First-principles data

formula & symmetry & case & method & result & measured \\
\hline
CsK$_3$ & Fm-3m, cubic & - & GGA-PBE & calculated density 1.285 g/cm^3 & - \\
Pb$_2$InN & Cmcm, orthorhombic & - & GGA-PBE & calculated density 9.338 g/cm^3; average nearest-neighbour interatomic distance 2.650 Å; cell parameter a 3.439 Å; b 20.43 Å; lattice parameter c 5.499 Å; Pb-site bond distance averaged over the first neighbor shell 2.557 Å & - \\
HfSi$_2$ & P6/mmm, hexagonal & - & GGA-PBEsol & calculated density 8.122 g/cm^3; average nearest-neighbour interatomic distance 2.512 Å; cell parameter a 4.029 Å; lattice parameter c 3.413 Å; shortest Hf–X distance (X any atom) 2.885 Å & HfSi2 (Cmcm): density = 8.03 g/cm³ (theoretical density) \\
zinc-blende GaBi & F-43m & -1% biaxial strain in the (110) plane & GGA-PBE & calculated density 6.971 g/cm^3; average nearest-neighbour interatomic distance 2.779 Å; minimum first-shell distance around Bi 2.779 Å; maximum first-shell bond length around bismuth 2.788 Å; out-of-plane strain normal to (110) 0.797 % & - \\
Ni4TiSiO8 & F-43m & - & GGA-PBEsol & calculated density 5.389 g/cm^3; average nearest-neighbour interatomic distance 1.823 Å; cell parameter a 8.147 Å; mean bond length between the Si site and its 4 nearest neighbours 1.673 Å & - \\
ordered PbS0.25Se0.25Te0.5 & Pm & - & rVV10 & calculated density 7.455 g/cm^3; average nearest-neighbour interatomic distance 3.008 Å; cell parameter a 4.577 Å; b 4.496 Å; lattice parameter c 12.94 Å; interaxial angle β in the conventional cell 90.44 ° & - \\
AsBr5Mg4 & P-62m, hexagonal & - & GGA-PBEsol & calculated density 3.306 g/cm^3; average nearest-neighbour interatomic distance 2.604 Å; cell parameter a 7.819 Å; lattice parameter c 5.424 Å; mean bond length between the Br site and its 3 nearest neighbours 2.676 Å & - \\
ScYAl$_2$O$_6$ & R3, rhombohedral & - & GGA-PBEsol & calculated density 4.757 g/cm^3; average nearest-neighbour interatomic distance 1.928 Å; cell parameter a 5.160 Å; lattice parameter c 12.89 Å; mean bond length between the Y site and its 6 nearest neighbours 2.324 Å & - \\
Pb$_2$TiSnO$_6$ & P4/mmm, tetragonal & - & GGA-PBE & calculated density 8.506 g/cm^3; average nearest-neighbour interatomic distance 2.164 Å; cell parameter a 5.706 Å; lattice parameter c 4.059 Å; mean bond length between the Pb site and its 12 nearest neighbours 2.859 Å & - \\
Mo2SSe3 & P3m1 & - & PBE+D3(BJ) & calculated density 6.695 g/cm^3; average nearest-neighbour interatomic distance 2.485 Å; cell parameter a 3.243 Å; lattice parameter c 12.55 Å; mean bond length between the Mo site and its 6 nearest neighbours 2.495 Å & - \\
InAlN$_2$ & P3m1, trigonal & - & GGA-PBEsol & calculated density 5.457 g/cm^3; average nearest-neighbour interatomic distance 1.955 Å; cell parameter a 3.307 Å; lattice parameter c 5.455 Å; mean bond length between the In site and its 4 nearest neighbours 2.117 Å & - \\
CoNi$_2$B$_3$ & Cmcm, orthorhombic & - & GGA-PBE & calculated density 7.236 g/cm^3; average nearest-neighbour interatomic distance 1.941 Å; cell parameter a 2.927 Å; b 7.301 Å; lattice parameter c 8.967 Å & - \\
TiC & P6$_3$/mmc, hexagonal & - & GGA-PBEsol & calculated density 4.728 g/cm^3; average nearest-neighbour interatomic distance 2.187 Å; cell parameter a 3.008 Å; lattice parameter c 10.73 Å; mean bond length between the C site and its 6 nearest neighbours 2.195 Å & TiC (Fm-3m): density = 4.92 g/cm³ (298 K) \\
HfZr & R-3m, rhombohedral & - & GGA-PBEsol & calculated density 10.26 g/cm^3; average nearest-neighbour interatomic distance 3.136 Å; cell parameter a 3.136 Å; lattice parameter c 15.38 Å; shortest Zr–X distance (X any atom) 3.136 Å & - \\
beta-SnSe & Cmcm, orthorhombic & - & rev-vdW-DF2 & calculated density 6.129 g/cm^3; average nearest-neighbour interatomic distance 2.741 Å; cell parameter a 4.263 Å; b 11.76 Å; lattice parameter c 4.274 Å; mean bond length between the Sn site and its 5 nearest neighbours 2.968 Å & SnSe (orthorhombic distorted rock salt, Pnma): density = 6.18 g/cm³ (300 K) \\
SnMo2ReS8 & P-6m2 & - & PBE+D3(BJ) & calculated density 5.644 g/cm^3; average nearest-neighbour interatomic distance 2.445 Å; cell parameter a 3.285 Å; lattice parameter c 23.72 Å; mean bond length between the Sn site and its 6 nearest neighbours 2.523 Å & - \\